First-principles data

Within RPBE on rescaled r2SCAN geometries, one helium atom introduced into the amorphous Ti42Si8N50 structure (in one cell, at the most stable site, with nearby atoms N 2.40, N 2.48, N 2.53, N 2.60, N 2.65, Ti 2.66, Ti 2.89, Ti 3.03, Ti 3.18, Ti 3.19, Ti 3.20, Ti 3.26 Å away, without zero-point energy) (remark: not checked against measurements; a cell of the glass isn't fully settled; a learned potential made the glass) is found to have a solution energy at the most stable site per atom, from He gas of 0.63 eV.